- an adlayer of CH2CHCHCH2 on Rh(211), 1.07 nm² cell: rev-vdW-DF2 (remark: at best metastable in rev-vdW-DF2; a forced packing, past saturation) integral adsorption energy per adsorbate at 4.7 nm⁻² (negative if bound) -1.41 eV
- CO adsorbed on Al/Co-terminated CoAl(110), 0.91 nm² cell: RPBE//rev-vdW-DF2 (remark: not checked against measurements; at best metastable in rev-vdW-DF2; a forced packing, past saturation; lies above a mixture of thinner and denser layers in rev-vdW-DF2) integral adsorption energy per adsorbate at 14.3 nm⁻² (negative if bound) -0.52 eV
- NO overlayer on tetragonal MoSi2(112) with Si termination, 1.24 nm² cell: rev-vdW-DF2 (remark: not checked against measurements; the surface itself rearranges; at best metastable in rev-vdW-DF2; a forced packing, past saturation) integral adsorption energy per adsorbate at 10.5 nm⁻² (negative if bound) -2.20 eV
- an adlayer of CH3 on Al-terminated γ-TiAl(110), 1.37 nm² cell: r²SCAN+rVV10//rev-vdW-DF2 (remark: not checked against measurements; the slab's lower magnetic state isn't used) integral adsorption energy per adsorbate at 0.7 nm⁻² (negative if bound) -1.69 eV
- CO on Mo(110), 1.12 nm² cell: rev-vdW-DF2 integral adsorption energy per adsorbate at 12.5 nm⁻² (negative if bound) -1.70 eV, integral adsorption energy per adsorbate at 14.3 nm⁻² (negative if bound) -1.64 eV
- an adlayer of CO on Si-terminated NbSi2(10-12), 1.53 nm² cell: rev-vdW-DF2 (remark: not checked against measurements) integral adsorption energy per adsorbate at 0.7 nm⁻² (negative if bound) -1.41 eV, integral adsorption energy per adsorbate at 2.0 nm⁻² (negative if bound) -1.36 eV, integral adsorption energy per adsorbate at 3.9 nm⁻² (negative if bound) -1.32 eV, integral adsorption energy per adsorbate at 5.9 nm⁻² (negative if bound) -1.27 eV, integral adsorption energy per adsorbate at 6.5 nm⁻² (negative if bound) -1.18 eV, integral adsorption energy per adsorbate at 7.8 nm⁻² (negative if bound) -1.06 eV
- an adlayer of C2H4 on Ir(211), 1.09 nm² cell: r²SCAN+rVV10//rev-vdW-DF2 integral adsorption energy per adsorbate at 0.9 nm⁻² (negative if bound) -2.26 eV, integral adsorption energy per adsorbate at 1.8 nm⁻² (negative if bound) -2.27 eV, integral adsorption energy per adsorbate at 2.7 nm⁻² (negative if bound) -2.27 eV, integral adsorption energy per adsorbate at 3.7 nm⁻² (negative if bound) -2.11 eV, integral adsorption energy per adsorbate at 5.5 nm⁻² (negative if bound) -1.73 eV, integral adsorption energy per adsorbate at 6.4 nm⁻² (negative if bound) -1.52 eV
- overlayer of CH3 on Si-terminated NiSi2(111), 1.15 nm² cell: r²SCAN+rVV10//rev-vdW-DF2 (remark: not checked against measurements) integral adsorption energy per adsorbate at 0.9 nm⁻² (negative if bound) -2.71 eV, integral adsorption energy per adsorbate at 3.5 nm⁻² (negative if bound) -2.61 eV, integral adsorption energy per adsorbate at 5.2 nm⁻² (negative if bound) -2.55 eV, integral adsorption energy per adsorbate at 7.8 nm⁻² (negative if bound) -2.51 eV
- an adlayer of NO on Al/Ir-terminated IrAl(110), 1.02 nm² cell: r²SCAN+rVV10//rev-vdW-DF2 (remark: not checked against measurements) integral adsorption energy per adsorbate at 9.8 nm⁻² (negative if bound) -1.55 eV
- NO adsorbed on N/Ti-terminated TiN(100), 1.07 nm² cell: rev-vdW-DF2 (remark: not checked against measurements; the surface itself rearranges) integral adsorption energy per adsorbate at 13.0 nm⁻² (negative if bound) -1.54 eV, integral adsorption energy per adsorbate at 14.9 nm⁻² (negative if bound) -1.43 eV
- C6H6 on Ru(10-15), 1.35 nm² cell: rev-vdW-DF2 (remark: not checked against measurements) integral adsorption energy per adsorbate at 0.7 nm⁻² (negative if bound) -2.53 eV, integral adsorption energy per adsorbate at 1.5 nm⁻² (negative if bound) -2.49 eV, integral adsorption energy per adsorbate at 2.2 nm⁻² (negative if bound) -2.28 eV, integral adsorption energy per adsorbate at 3.0 nm⁻² (negative if bound) -2.11 eV
- layer of adsorbed C6H6 on Si-terminated C49 TiSi2(021) (lattice parameters a < c < b), 1.9 nm² cell: r²SCAN+rVV10//rev-vdW-DF2 (remark: not checked against measurements; at best metastable in rev-vdW-DF2) integral adsorption energy per adsorbate at 2.6 nm⁻² (negative if bound) -0.44 eV
- layer of adsorbed PF3 on the Si-terminated IrSi(011) slab (axes labelled so that b < a < c), 1.57 nm² cell: optB88-vdW//rev-vdW-DF2 (remark: not checked against measurements) integral adsorption energy per adsorbate at 0.6 nm⁻² (negative if bound) -1.26 eV, integral adsorption energy per adsorbate at 1.3 nm⁻² (negative if bound) -1.28 eV, integral adsorption energy per adsorbate at 1.9 nm⁻² (negative if bound) -1.28 eV, integral adsorption energy per adsorbate at 2.5 nm⁻² (negative if bound) -1.29 eV, integral adsorption energy per adsorbate at 3.2 nm⁻² (negative if bound) -1.23 eV, integral adsorption energy per adsorbate at 3.8 nm⁻² (negative if bound) -1.19 eV
- CO-covered Al-terminated θ-CuAl2(001), 1.46 nm² cell: r²SCAN+rVV10//rev-vdW-DF2 (remark: not checked against measurements; the surface itself rearranges; at best metastable in rev-vdW-DF2; may be too high, as it was run without spin) integral adsorption energy per adsorbate at 11.6 nm⁻² (negative if bound) -1.00 eV
- PF3 on Pt(111), 1.29 nm² cell: RPBE//rev-vdW-DF2 integral adsorption energy per adsorbate at 5.4 nm⁻² (negative if bound) -0.62 eV
- NO adsorbate layer on the mixed Ni–Si termination of NiSi(010) (axis convention b < a < c), 1.16 nm² cell: rev-vdW-DF2 (remark: not checked against measurements; at best metastable in rev-vdW-DF2) integral adsorption energy per adsorbate at 13.9 nm⁻² (negative if bound) -1.47 eV